{"compound": "amorphous HfO2 with 6.7 OH per nm²", "system": "(cyclopentadienyl)tris(dimethylamido)zirconium adsorbed, 1.19 nm² cell", "method": "r2SCAN+rVV10", "remark": "includes a rearrangement of the surface; one patch of a glass that a learned potential made", "change in the cell's dipole moment on adsorption (positive if its positive end points outward) [e Å]": 0.06, "ΔE_ZPE of adsorption [eV]": 0.14, "harmonic ΔS of adsorption at 250 °C and 1 bar [J/(mol K)]": -277}
{"compound": "gas-phase atomization of GeBr to Ge + Br", "method": "CCSD(T)//ωB97X-D3(BJ)", "remark": "not checked against measurements; an atom's spin-orbit lowering may be too small", "bond dissociation energy at 0 K [eV]": 3.41}
{"compound": "a regular Si-O bond near the interface of amorphous SiO2 on amorphous InGaZnO4", "system": "0.1 Å into the amorphous InGaZnO4 from interface 2, total charge 0, reaction: Si-O + H2O → Si-OH + H-O", "method": "r2SCAN", "remark": "one path at one site in one model; the products have a lower arrangement; not checked against measurements", "final-state energy relative to the isolated neutral site and gas-phase H2O [eV]": 0.77}
{"compound": "AlN", "space_group": "P6_3mc", "system": "wurtzite structure, in biaxial tension in (10-10), equal strains in the plane, free along its normal", "method": "r2SCAN", "Al-N bond length (most elongated bond) under a biaxial strain of 0% [Å]": 1.899, "Al-N bond length (most elongated bond) under a biaxial strain of 0.8% [Å]": 1.908, "Al-N bond length (most elongated bond) under a biaxial strain of 2% [Å]": 1.923, "Al-N bond length (most elongated bond) under a biaxial strain of 4% [Å]": 1.952, "Al-N bond length (most elongated bond) under a biaxial strain of 6% [Å]": 1.984, "Al-N bond length (most elongated bond) under a biaxial strain of 8% [Å]": 2.020}